Computed values

Compound; Case; Method; Remark; ¹⁷O quadrupole coupling C_Q (eQV_zz/h) [MHz]; Asymmetry ηQ of the quadrupole coupling tensor
amorphous In-Zn mixed oxide with a molar In-to-Zn ratio of 1:2; "O atom (neighbours Zn at 1.95 Å (which has 4 O), Zn at 2.00 Å (4 O), In at 2.10 Å (5 O), Zn at 2.45 Å (3 O); 3.34 Å from the defect) at an O vacancy (charge 0; the missing O was bonded to 1 In and 2 Zn; nearest metals Zn at 1.6 Å, Zn at 1.6 Å, In at 1.9 Å, Zn at 3.3 Å and Zn at 3.4 Å)"; r²SCAN; "such values missed their lab check; a learned potential made the glass"; -1.22; 0.66